{"formula": "Li5AgO4", "sg": "C2/m", "xc": "r2SCAN", "magnetic moment [μB/atom]": 0.00}
{"formula": "Mo3SeS3", "sg": "R-3, rhombohedral", "xc": "r2SCAN", "magnetic moment [μB/atom]": 0.00}
{"formula": "Na3VO4·3H2O", "sg": "R3, rhombohedral", "xc": "r2SCAN+rVV10", "magnetic moment [μB/atom]": 0.00}
{"formula": "UNi4Si", "sg": "Cmmm, orthorhombic", "xc": "r2SCAN", "magnetic moment [μB/atom]": 0.00}
{"formula": "MgCuAs", "sg": "Cmmm", "xc": "r2SCAN", "magnetic moment [μB/atom]": 0.00}
{"formula": "KLaCu2Sb2", "sg": "C2/m, monoclinic", "xc": "LDA", "magnetic moment [μB/atom]": 0.00}
{"formula": "GaTiF6", "sg": "R-3, rhombohedral", "xc": "r2SCAN", "remark": "the magnetic order is undecided", "magnetic moment [μB/atom]": 0.12}
{"formula": "SrPbU2O8", "sg": "R-3m, rhombohedral", "xc": "r2SCAN+rVV10", "magnetic moment [μB/atom]": 0.00}
{"formula": "NbReOs2", "sg": "P4/mmm, tetragonal", "xc": "r2SCAN", "magnetic moment [μB/atom]": 0.00}
{"formula": "Li3PtSn", "sg": "R3m", "xc": "r2SCAN", "magnetic moment [μB/atom]": 0.00}
{"formula": "ReBeB", "sg": "Pnma, orthorhombic", "xc": "PBE", "magnetic moment [μB/atom]": 0.00}
{"formula": "LiMoF4", "sg": "P21/c", "xc": "r2SCAN+U", "magnetic moment [μB/atom]": 0.00}
{"formula": "Sm3Tl5", "sg": "Cmcm, orthorhombic", "xc": "PBE", "remark": "4f moments left out", "magnetic moment [μB/atom]": 0.00}
{"formula": "NaLuF4", "sg": "P3, trigonal", "xc": "r2SCAN", "magnetic moment [μB/atom]": 0.00}
{"formula": "TaI3Br2", "sg": "P-1", "xc": "r2SCAN+rVV10", "magnetic moment [μB/atom]": 0.00}
{"formula": "Au2BrCl", "sg": "I41md, tetragonal", "xc": "r2SCAN+D4", "magnetic moment [μB/atom]": 0.00}
{"formula": "Li3ZnInGe2", "sg": "R3m, rhombohedral", "xc": "r2SCAN+rVV10", "magnetic moment [μB/atom]": 0.00}
{"formula": "Li3Mn2GeAs", "sg": "P4mm, tetragonal", "xc": "r2SCAN", "magnetic moment [μB/atom]": 0.00}
{"formula": "elpasolite Cs2NaLaBr6", "sg": "Fm-3m, cubic", "xc": "r2SCAN+rVV10", "magnetic moment [μB/atom]": 0.00}
{"formula": "MnNi2Pt", "sg": "P4/mmm, tetragonal", "xc": "r2SCAN", "magnetic moment [μB/atom]": 1.36}
{"formula": "Ti3Fe3BeSi2", "sg": "P-62m", "xc": "PBE", "magnetic moment [μB/atom]": 0.02}
{"formula": "Bi2PdO4", "sg": "P4/ncc, tetragonal", "xc": "r2SCAN+rVV10", "magnetic moment [μB/atom]": 0.00}
{"formula": "MgSiN2", "sg": "R-3m, rhombohedral", "xc": "r2SCAN", "magnetic moment [μB/atom]": 0.00}
{"formula": "Au4TeI2", "sg": "C2/m, monoclinic", "xc": "r2SCAN+D4", "magnetic moment [μB/atom]": 0.00}